formula  space group  method  result
ordered K$_{0.4}$Na$_{0.6}$Br  C2/m, No. 12  r²SCAN  CBM effective mass 0.37 m_e
Mg$_4$SSe$_2$Te  I$\bar{4}$2m, No. 121  r2SCAN-L  volume 26.5 A^3/atom